Calculated properties

wurtzite GaN [P63mc], (10-10) surface, 5.5 Å film
functional: HSE06@PBE
ionization energy: 6.60 eV
lab value: GaN (P63mc): ionisation energy 7.5 eV (p-type; sum of electron affinity and band gap)